Simulation summary

We ran RPBE//r2SCAN+rVV10 on the reaction N-H* + InMe3 → N-InMe2* + CH4 (first ligand exchange) on amorphous Si3N4 with 4.3 NH2 and 4.3 NH per nm² (cell area 1.16 nm²) (remark: r2SCAN+rVV10 missed its lab check on barriers; its edge-sharing tetrahedra may be unusually reactive; one patch of a glass that a learned potential made) and found that its reaction barrier with respect to the adsorbed initial state is 1.01 eV, its ΔE‡ relative to separated reactants is 1.05 eV, its backward activation energy from the adsorbed product complex is 1.70 eV and its overall Ea (max. rise from any state to a later state, incl. desorption) is 1.05 eV.
We ran rev-vdW-DF2//r2SCAN+rVV10 on the reaction O-H* + WF6 → O-WF5* + HF (first ligand exchange) on OH-terminated amorphous Al2O3 (7.2 OH/nm²) (1.11 nm² supercell) (remark: r2SCAN+rVV10 missed its lab check on barriers; one patch of a glass that a learned potential made; other bonds change too) and found that its energy barrier measured from the adsorbed state is 0.29 eV, its apparent activation energy (TS relative to the separated reactants) is -0.71 eV, its backward barrier from the adsorbed products is 0.50 eV and its effective energy barrier including the desorption step (largest climb from any state to any later state) is 0.57 eV.